Calculated properties

r2SCAN run on AuAgSn3 [C2], +3% uniaxial strain along [100] finished: a-axis lattice constant = 12.12 Å, cell parameter along the b axis = 6.294 Å, unit-cell edge length c = 6.252 Å, ρ = 9.217 g cm⁻³, average nearest-neighbor distance = 2.825 Å, shortest Au–neighbor distance in the first coordination shell = 2.799 Å
PBEsol run on Si2CGe [Cm] finished: a-axis lattice constant = 18.45 Å, cell parameter along the b axis = 3.430 Å, unit-cell edge length c = 6.022 Å, ρ = 3.895 g cm⁻³, average nearest-neighbor distance = 2.018 Å, β (conventional cell) = 109.0 deg
PBE run on FeCoNi2 [Fm-3m] finished: a-axis lattice constant = 5.656 Å, ρ = 8.524 g cm⁻³, average nearest-neighbor distance = 2.449 Å
PBE+U run on Sb2Cr2O7 [Fd-3m] finished: a-axis lattice constant = 10.26 Å
PBE run on Sr2Fe3Au6 [R-3c] finished: a-axis lattice constant = 8.459 Å, unit-cell edge length c = 21.74 Å
PBE run on CsYAg8 [C2/m] finished: a-axis lattice constant = 13.81 Å, cell parameter along the b axis = 4.704 Å, unit-cell edge length c = 9.077 Å, ρ = 6.393 g cm⁻³, average nearest-neighbor distance = 2.925 Å, β (conventional cell) = 107.1 deg
PBEsol run on TiIrO4 [P21/c] finished: a-axis lattice constant = 5.525 Å, cell parameter along the b axis = 4.613 Å, unit-cell edge length c = 5.457 Å, ρ = 7.999 g cm⁻³, average nearest-neighbor distance = 1.943 Å, β (conventional cell) = 114.8 deg
PBE run on CoCuAl2 [Cmme], +1.5% biaxial strain in the (001) plane finished: a-axis lattice constant = 5.096 Å, cell parameter along the b axis = 8.025 Å, unit-cell edge length c = 5.005 Å, ρ = 5.726 g cm⁻³, average nearest-neighbor distance = 2.494 Å, shortest Co–neighbor distance in the first coordination shell = 2.486 Å
r2SCAN run on ordered Zr0.25Ti0.75O2 [P-4m2], -2.4% biaxial strain in the (110) plane finished: a-axis lattice constant = 3.850 Å, unit-cell edge length c = 9.656 Å, ρ = 4.215 g cm⁻³, average nearest-neighbor distance = 1.959 Å, shortest Ti–neighbor distance in the first coordination shell = 1.944 Å, longest Ti bond length in the first coordination shell = 1.971 Å
rev-vdW-DF2 run on ordered Sn0.5Ge0.5S [Pmn21] finished: a-axis lattice constant = 3.848 Å, cell parameter along the b axis = 10.88 Å, unit-cell edge length c = 4.334 Å, ρ = 4.676 g cm⁻³, average nearest-neighbor distance = 2.557 Å
PBE run on AuAlO2 [R3m], at 4.5 GPa finished: a-axis lattice constant = 2.863 Å, unit-cell edge length c = 18.78 Å, ρ = 9.565 g cm⁻³, average nearest-neighbor distance = 1.979 Å, mean first-shell distance at the Au site = 2.170 Å
LDA run on MgZnCu [Imma], +3.6% uniaxial strain along [100] finished: a-axis lattice constant = 5.087 Å, cell parameter along the b axis = 4.945 Å, unit-cell edge length c = 6.815 Å, ρ = 5.937 g cm⁻³, average nearest-neighbor distance = 2.574 Å, shortest Mg–neighbor distance in the first coordination shell = 2.804 Å